DFT results

LiF (100) [Fm-3m]/CaO2 (001) [I4/mmm] heterojunction
functional: r2SCAN+rVV10 with HSE06 band edges
ΔE_v (film relative to the substrate): -3.05 eV
ΔE_c (film relative to the substrate): 3.69 eV

CdCl2 (0001) [R-3m]/CaTe (100) [Fm-3m] heterojunction
functional: r2SCAN+rVV10 with HSE06 band edges
ΔE_v (film relative to the substrate): -4.42 eV
ΔE_c (film relative to the substrate): -1.58 eV

ZrSe2 (0001) [P-3m1]/SnSe2 (0001) [P-3m1] heterojunction
functional: r2SCAN+rVV10 with HSE06 band edges
ΔE_v (film relative to the substrate): 0.410 eV
ΔE_c (film relative to the substrate): -0.0133 eV

ZrO2 (100) [Pca2_1]/Ga2O3 (01-12) [R-3c] heterojunction
functional: r2SCAN+rVV10 with HSE06 band edges
ΔE_v (film relative to the substrate): -0.413 eV
ΔE_c (film relative to the substrate): 0.454 eV
experiment: the interface of Ga2O3 with ZrO2: valence band offset = 0.3 eV (ZrO2's edge is the higher, Ga2O3 is beta phase); the interface of ZrO2 with Ga2O3 (β): conduction band offset = 1.2 eV (in size, (-201) face, ZrO2 by ALD)

KCl (100) [Fm-3m]/InGaSb2 (100) [P-4m2] [zincblende (110)] heterojunction, fit 2
functional: r2SCAN+rVV10 with HSE06 band edges
ΔE_v (film relative to the substrate): -3.88 eV
ΔE_c (film relative to the substrate): 2.61 eV

CaSnO3 (010) [Pnma]/ZnS (110) [F-43m] heterojunction
functional: r2SCAN+rVV10 with HSE06 band edges
ΔE_v (film relative to the substrate): -1.53 eV
ΔE_c (film relative to the substrate): -0.728 eV

CdCl2 (0001) [R-3m]/Tl2PtCl6 (111) [Fm-3m] heterojunction
functional: r2SCAN+rVV10 with HSE06 band edges
ΔE_v (film relative to the substrate): -1.46 eV
ΔE_c (film relative to the substrate): 0.845 eV

Fm-3m CaSe(100) on Cmce LaOS(201)
functional: r2SCAN+rVV10 with HSE06 band edges
ΔE_v (film relative to the substrate): -0.460 eV
ΔE_c (film relative to the substrate): -0.127 eV

Pm-3m SrTiO3(110) on Pnma GeSe(001)
functional: r2SCAN+rVV10 with HSE06 band edges
ΔE_v (film relative to the substrate): -2.61 eV
ΔE_c (film relative to the substrate): -0.608 eV

CaSnO3 (001) [Pnma]/Co3O4 (110) [Fd-3m] heterojunction, fit 2
functional: r2SCAN+rVV10 with HSE06 band edges
ΔE_v (film relative to the substrate): -1.61 eV
ΔE_c (film relative to the substrate): -0.606 eV

CdAs2 (110) [I4_122]/MgF2 (101) [P4_2/mnm] heterojunction
functional: r2SCAN+rVV10 with HSE06 band edges
ΔE_v (film relative to the substrate): 6.75 eV
ΔE_c (film relative to the substrate): -1.97 eV

Fm-3m RbF(100) on I4/mmm Ba2SnO4(001)
functional: r2SCAN+rVV10 with HSE06 band edges
ΔE_v (film relative to the substrate): -3.01 eV
ΔE_c (film relative to the substrate): 0.308 eV